First-principles data

orthorhombic NaSnBr₃ (sodium tin bromide) (space group Cmc2₁), sheet, layer count 2
functional: hybrid DFT (HSE06)
calculated Eg (direct): 3.239 eV

orthorhombic Cu₂ZnSnS₄ (CZTS) (space group Pmn2₁), Ta_{Sn}, substitution level 1/4
functional: DFT (LDA)
remark: doubtful: the moment doesn't fit the electron count, so bands are partly filled on this k-mesh
total spin moment per cell: 0.797 Bohr magnetons
maximum spin magnetic moment on a single atom: 0.468 Bohr magnetons

hexagonal Fe₃S₄ (iron(II,III) sulfide) (space group P6₃/m)
functional: PET-OMat-S (machine-learned potential)
ΔHf: -0.3 eV atom⁻¹

Ti4MoBi (space group C2/m), (010) surface, 3.4 Å film
functional: DFT-PBEsol
work function Φ: 3.6 eV

orthorhombic ordered Cd₀.₂Hg₀.₈S₀.₂Te₀.₈ (space group Imm2)
functional: GAM
calculated band gap: 0.0 eV

MnP-type PdSi (space group Pnma), Li substituting for Pd, 1 in 16
functional: HISS
average DOS within approximately ±0.4 eV of the Fermi level: 0.214 states/eV per atom

tetragonal BaPRu (space group P4/nmm)
functional: HISS
average DOS within approximately ±0.4 eV of the Fermi level: 0.417 states/eV per atom

Ti2CO, (110) film, about 8 Å thick, with Mn for the outermost Ti
functional: hybrid DFT (HSE06)
average DOS within approximately ±0.2 eV of the Fermi level: 0.202 states/eV per atom
spin polarisation near the Fermi level: -47.60 %

tetragonal BiNPr₂ (space group P4/nmm)
functional: EV93
average DOS within approximately ±0.2 eV of the Fermi level: 3.207 states/eV per atom
spin polarisation near the Fermi level: 99.52 %
maximum spin magnetic moment on a single atom: 1.902 Bohr magnetons

Zr4CuP (space group P4/mcc), neutral Cu vacancy, 24-atom cell, from the pure elements
functional: DFT-PBEsol
ΔEf: 1.5 eV

orthorhombic ordered Rb₀.₅K₀.₅Na₀.₅Li₀.₅Te (space group Pmm2)
functional: SCAN
remark: doubtful
direction-averaged hole mass mh (harmonic mean): 1.022 mₑ

trigonal AlAs₆Ga₅ (space group P31m), neutral Ga_{As} (site 2 of 3), 36-atom supercell
functional: DFT (r2SCAN)
mean outward NN displacement Δr around the defect: 0.003 Å
maximum host-atom displacement: 0.073 Å